Computed values

HSE06 ΔSCF on r²SCAN+rVV10 geometries gives an O atom (in CHO2; bonded to C, and to Zn of the surface) of reacted HCOOH (split into CHO2 (on In and Zn) and H (on O)) on bare amorphous InGaZnO4 (coverage 0.86 per nm²) (remark: not checked against measurements; one small patch, and a learned potential made the glass; other products may be lower) an E$_B$(O 1s) − E$_B$(O 1s, O bonded to C in HCOOH gas) of -0.59 eV.

ωB97X-D3(BJ) predicts that gaseous TiClI⁻ (quartet, anion of: chloroiodotitanium) (remark: a ground state's spin is unsure) has a mode 1 harmonic frequency (4 modes sorted low to high) of 33 cm⁻¹, a mode 2 harmonic frequency (4 modes sorted low to high) of 33 cm⁻¹, a mode 3 harmonic frequency (4 modes sorted low to high) of 170 cm⁻¹ and a mode 4 harmonic frequency (4 modes sorted low to high) of 346 cm⁻¹.